Calculated properties

crystal; space group; case; method; remark; result
GeTi2O6; C222, orthorhombic; -; r²SCAN; -; mean atomic volume 19 Å3/atom
Re2MoO9; P4/mmm, tetragonal; -; WC; doubtful; DOS within ~0.4 eV of E_F 0.173 states/eV per atom
MoS2; -; sheet, uniaxially strained by +3% along a shortest lattice vector; RPBE; -; effective mass of electrons 0.43 m0
Si2GeC; Cm; at 4 GPa; PBE+D3; -; DOS within ~0.2 eV of E_F 0.135 states/eV per atom